When MoV7 [R-3m, no. 166] is calculated with r²SCAN, the shear modulus is 30 GPa and the Young's modulus E is 85 GPa.
When Ti4Ni15O24 [Cm, no. 8] is calculated with r²SCAN, the shear modulus is 77 GPa and the Young's modulus E is 198 GPa.
When weberite-type TaLa3O7 is calculated with r²SCAN, the shear modulus is 72 GPa and the Young's modulus E is 183 GPa.
We ran r²SCAN on AgLaF4 [P4/mmm, no. 123] and found that its shear modulus is 24 GPa and its Young's modulus E is 65 GPa.
When In5IrSc [P4/mmm, no. 123] is calculated with r²SCAN, the shear modulus is 34 GPa and the Young's modulus E is 89 GPa.
We ran r²SCAN on InNiSm [P-62m, no. 189] and found that its shear modulus is 31 GPa and its Young's modulus E is 83 GPa.
We ran r²SCAN+rVV10 on Ga3RuLa [I4mm, no. 107] and found that its shear modulus is 31 GPa and its Young's modulus E is 85 GPa.
We ran r²SCAN on Pt2Ba3Sb3 [Cmcm, no. 63] and found that its shear modulus is 24 GPa and its Young's modulus E is 62 GPa.
We ran r²SCAN+rVV10 on In3Ca [Pm-3m, no. 221] and found that its shear modulus is 28 GPa and its Young's modulus E is 69 GPa.
We ran r²SCAN on YHf4N5 [I4/m] and found that its shear modulus is 168 GPa and its Young's modulus E is 414 GPa.
When NbZn15Sn16As24N8 [P1] is calculated with r²SCAN, the shear modulus is 37 GPa and the Young's modulus E is 94 GPa.
When WTi4C5 [I4/m, no. 87] is calculated with r²SCAN, the shear modulus is 221 GPa and the Young's modulus E is 529 GPa.
We ran r²SCAN+U on angelellite (Fe4O11As2) and found that its shear modulus is 66 GPa and its Young's modulus E is 169 GPa.
When Cu2Nb3 [I4/mmm, no. 139] is calculated with GGA-PBEsol, the shear modulus is 62 GPa and the Young's modulus E is 167 GPa.
We ran r²SCAN on Sc3Sb2Se [P-3m1, no. 164] and found that its shear modulus is 46 GPa and its Young's modulus E is 114 GPa.
When Cd3In2S6 [P3m1] is calculated with r²SCAN+rVV10, the shear modulus is 13 GPa and the Young's modulus E is 37 GPa.
We ran r²SCAN on Nb2Te2S [P21/m] and found that its shear modulus is 37 GPa and its Young's modulus E is 94 GPa.
We ran r²SCAN on Lu7Y8InO32 [Cm, no. 8] and found that its shear modulus is 69 GPa and its Young's modulus E is 181 GPa.
We ran r²SCAN on Ni5GeP [P4/mmm, no. 123] and found that its shear modulus is 80 GPa and its Young's modulus E is 212 GPa.
When BiP5 [P21/m, no. 11] is calculated with r²SCAN+rVV10, the shear modulus is 33 GPa and the Young's modulus E is 82 GPa.
When CuPt2La3 [Cmcm, no. 63] is calculated with r²SCAN+rVV10, the shear modulus is 18 GPa and the Young's modulus E is 51 GPa.
We ran r²SCAN on Co2P [P-6] and found that its shear modulus is 101 GPa and its Young's modulus E is 263 GPa.
We ran r²SCAN on CaAg [Pm-3m] and found that its shear modulus is 16 GPa and its Young's modulus E is 41 GPa.
We ran r²SCAN+rVV10 on AgTe3 [Im-3m, no. 229] and found that its shear modulus is 24 GPa and its Young's modulus E is 62 GPa.